| compound | symmetry | case | theory | electron affinity [eV] |
|---|---|---|---|---|
| ilmenite-type ZnGeO3 | R-3 | (10-11) surface, 8.2 Å film | r2SCAN | 5.04 |
| Hf3SSe2Te3 | R3 | sheet, 2 layers | r2SCAN+rVV10 | 4.76 |
| Cd2CaCs2S4 | C2/m, No. 12 | (010)-oriented surface, 8.4 Å film | HSE12 | 2.26 |
| matlockite-type BaFCl | P4/nmm | (100) surface, 6.5 Å film | PBEsol | 1.14 |
| Sn2CaTe3 | Immm, No. 71 | (010)-oriented surface, 9.4 Å film | LDA | 3.84 |
| RbK2P | Fm-3m | (110) surface, 16.8 Å film | PBEsol | 2.06 |
| CuAsO4 | I41md, No. 109 | (110)-oriented surface, 6.7 Å film | v2-sregTM | 7.37 |
| GaAl2P3 | C2221 | (110) surface, 5.2 Å film | r2SCAN | 4.00 |